First-principles data

Mn2IrPd in C2/m, +2% biaxial strain in the (001) plane / GGA-PBEsol / magnetic moment per atom 0.00 μB/atom
Sn2Ge2P2IBr, sheet, -1.5% biaxial strain in its plane / HSE06 hybrid DFT (remark: doubtful) / VBM depth below vacuum 5.28 eV
Al₄CaSi₄Sr in P2/m / revTPSS (remark: doubtful: it includes the strain energy of another functional's geometry) / formation enthalpy -0.30 eV per atom
YSc2N3 in Cmcm / GGA-PBE / compression modulus 179 GPa